DFT results

At the r2SCAN+rVV10 level, HfCp(NMe2)3 adsorbed on a free monolayer of WS2 (coverage 0.72 per nm², intact) shows a min. nonbonded d(H···S), H in adsorbate, S in surface of 2.76 Å, a largest adsorption-induced change in Hf-C bond length of -0.056 Å, a largest adsorption-induced change in Hf-N bond length of 0.021 Å and a largest adsorption-induced change in C-H bond length of 0.011 Å.